Simulation summary

4H-SiC (P63mc), Au on Si's site, on the hexagonal site of Si, net spin 2 μB at charge +1 and 3 μB at charge 0 by DD-r²SCAN + one-dimensional multiphonon theory with HSE06 coupling (remark: from an extrapolated curve; such values missed their lab check badly, and real capture can be far faster) -> hole capture cross section by direct multiphonon emission at room temperature for the defect in charge state 0 7.1e-16 cm²
HfZrO4 (Pc), Cu on Hf's site, net spin 1 μB at charge -2 and 0 μB at charge -3 by r²SCAN + one-dimensional multiphonon theory with HSE06 coupling (remark: one vibration describes it poorly; such values missed their lab check badly, and real capture can be far faster) -> electron capture cross-section σn at room temperature via direct multiphonon emission, defect charge q = -2 before capture 1.1e-19 cm²
GaN, Si_N center, spin state with total moment 1 μB for defect charge +2 and 2 μB for defect charge +1, metastable form of the defect at charge +2 by HISS + one-dimensional multiphonon theory with HSE06 coupling (remark: one charge is never the lowest (negative U); the same atoms are lower as another defect; the carrier changes its orbital on the way; from an extrapolated curve; other routes probably dominate; such values missed their lab check badly, and real capture can be far faster) -> hole capture cross section by direct multiphonon emission at room temperature for the defect in charge state +1 2e-19 cm²
monoclinic HfO₂ (P2₁/c), Nᵢ–Hᵢ complex, spin state with total moment 0 μB for defect charge +2 and 1 μB for defect charge +1, metastable form of the defect at charge +1 by DD-r²SCAN + one-dimensional multiphonon theory with HSE06 coupling (remark: one charge is never the lowest (negative U); from an extrapolated curve; near or past the s-wave limit, so it only shows fast capture; such values missed their lab check badly, and real capture can be far faster) -> electron capture cross-section σn at room temperature via direct multiphonon emission, defect charge q = +2 before capture 3.2e-13 cm²
beta-Ga₂O₃, As_O center, O site with 3 Ga ligands, mean bond length 1.87 Å, net spin moment 0 μB when the charge is +1 and 1 μB when it is 0, metastable geometry at charge 0 by r²SCAN + one-dimensional multiphonon theory with HSE06 coupling (remark: one charge is never the lowest (negative U); the host also self-traps holes; such values missed their lab check badly, and real capture can be far faster) -> hole capture cross section by direct multiphonon emission at room temperature for the defect in charge state 0 2.7e-20 cm²
HfSiO4 (I41/amd), vacancy of Si, net spin 1 μB at charge -1 and 2 μB at charge -2, in a metastable form at charge -2 by HISS + one-dimensional multiphonon theory with HSE06 coupling (remark: one charge is never the lowest (negative U); a lower electronic state was found; the repulsion is overstated; such values missed their lab check badly, and real capture can be far faster) -> electron capture cross-section σn at room temperature via direct multiphonon emission, defect charge q = -1 before capture 3.8e-19 cm²
Si, Scᵢ center, spin magnetic moments of 1 and 2 μB in charge states +2 and +1, respectively by HSE06 + one-dimensional multiphonon theory (remark: the spin is unsure; from an extrapolated curve; other routes probably dominate; such values missed their lab check badly, and real capture can be far faster) -> electron capture cross-section σn at room temperature via direct multiphonon emission, defect charge q = +2 before capture 8.5e-23 cm², electron capture cross-section σn at 150 K via direct multiphonon emission, defect charge q = +2 before capture 1.7e-24 cm², electron capture cross-section σn at 450 K via direct multiphonon emission, defect charge q = +2 before capture 2.4e-21 cm², Cn (300 K, direct multiphonon capture, defect charge q = +2 before capture) 1.8e-15 cm³/s, apparent activation energy for thermally activated electron capture, from σn(T) near 300 K, capture at charge +2 0.19 eV
monoclinic ZrO2 (P21/c), Os on Zr's site, net spin 1 μB at charge -1 and 0 μB at charge -2 by HISS + one-dimensional multiphonon theory with HSE06 coupling (remark: the carrier changes its orbital on the way; such values missed their lab check badly, and real capture can be far faster) -> electron capture cross-section σn at room temperature via direct multiphonon emission, defect charge q = -1 before capture 1.1e-16 cm²
rutile GeO₂, Ti_Ge center, spin magnetic moments of 0 and 1 μB in charge states 0 and -1, respectively by DD-r²SCAN + one-dimensional multiphonon theory with HSE06 coupling (remark: such values missed their lab check badly, and real capture can be far faster) -> electron capture cross-section σn at room temperature via direct multiphonon emission, defect charge q = 0 before capture 2e-16 cm²
alpha-quartz SiO2 (P3221), C on O's site, net spin 1 μB at charge +1 and 2 μB at charge 0, in a metastable form at charge +1 by r²SCAN + one-dimensional multiphonon theory with HSE06 coupling (remark: one charge is never the lowest (negative U); from an extrapolated curve; such values missed their lab check badly, and real capture can be far faster) -> hole capture cross section by direct multiphonon emission at room temperature for the defect in charge state 0 1.8e-16 cm²
β-N₄Si₃, Rh_Si center, spin state with total moment 3 μB for defect charge -2 and 2 μB for defect charge -3, metastable form of the defect at charge -3 by HSE06 + one-dimensional multiphonon theory (remark: one charge is never the lowest (negative U); from an extrapolated curve; the repulsion is overstated; such values missed their lab check badly, and real capture can be far faster) -> electron capture cross-section σn at room temperature via direct multiphonon emission, defect charge q = -2 before capture 5.8e-21 cm², electron capture cross-section σn at 150 K via direct multiphonon emission, defect charge q = -2 before capture 1.8e-22 cm², electron capture cross-section σn at 450 K via direct multiphonon emission, defect charge q = -2 before capture 2.9e-20 cm², Cn (300 K, direct multiphonon capture, defect charge q = -2 before capture) 8e-14 cm³/s, apparent activation energy for thermally activated electron capture, from σn(T) near 300 K, capture at charge -2 0.11 eV
AlN, Si_N center, spin magnetic moments of 3 and 2 μB in charge states +2 and +1, respectively by DD-r²SCAN + one-dimensional multiphonon theory with HSE06 coupling (remark: the spin is unsure; such values missed their lab check badly, and real capture can be far faster) -> hole capture cross section by direct multiphonon emission at room temperature for the defect in charge state +1 1e-24 cm²
InGaZnO4 (P2/m), P on O's site, with its cations ordered, on the O site with 2 Ga + 2 Zn neighbours at a mean 2.03 Å, net spin 1 μB at charge 0 and 0 μB at charge -1, in a metastable form at charge -1 by r²SCAN + one-dimensional multiphonon theory with HSE06 coupling (remark: one charge is never the lowest (negative U); such values missed their lab check badly, and real capture can be far faster) -> electron capture cross-section σn at room temperature via direct multiphonon emission, defect charge q = 0 before capture 2.6e-18 cm²
wurtzite ZnO, K on Zn's site, net spin 1 μB at charge 0 and 0 μB at charge -1 by DD-r²SCAN + one-dimensional multiphonon theory with HSE06 coupling (remark: from an extrapolated curve; near or past the s-wave limit, so it only shows fast capture; such values missed their lab check badly, and real capture can be far faster) -> hole capture cross section by direct multiphonon emission at room temperature for the defect in charge state -1 5.5e-13 cm²
CuAu-I ordered As₂GaIn (P4̄m2), Ga_As center, spin magnetic moments of 0 and 1 μB in charge states 0 and -1, respectively by r²SCAN + one-dimensional multiphonon theory with HSE06 coupling (remark: one charge would lose its carrier to a band; from an extrapolated curve; other routes probably dominate; such values missed their lab check badly, and real capture can be far faster) -> hole capture cross section by direct multiphonon emission at room temperature for the defect in charge state -1 3.9e-15 cm²
sinoite (N₂OSi₂), Sn_Si center, spin magnetic moments of 0 and 1 μB in charge states 0 and -1, respectively by HISS + one-dimensional multiphonon theory with HSE06 coupling (remark: one charge is never the lowest (negative U); one vibration describes it poorly; near or past the s-wave limit, so it only shows fast capture; such values missed their lab check badly, and real capture can be far faster) -> electron capture cross-section σn at room temperature via direct multiphonon emission, defect charge q = 0 before capture 1.9e-13 cm²
AsGa, Vac_As–Si_Ga complex, spin magnetic moments of 1 and 0 μB in charge states +1 and 0, respectively by DD-r²SCAN + one-dimensional multiphonon theory with HSE06 coupling (remark: one charge is never the lowest (negative U); from an extrapolated curve; near or past the s-wave limit, so it only shows fast capture; such values missed their lab check badly, and real capture can be far faster) -> hole capture cross section by direct multiphonon emission at room temperature for the defect in charge state 0 6.5e-14 cm²
α-Al₂O₃, P_Al center, spin magnetic moments of 1 and 0 μB in charge states +1 and 0, respectively by HISS + one-dimensional multiphonon theory with HSE06 coupling (remark: one charge is never the lowest (negative U); other routes probably dominate; such values missed their lab check badly, and real capture can be far faster) -> electron capture cross-section σn at room temperature via direct multiphonon emission, defect charge q = +1 before capture 9.7e-19 cm²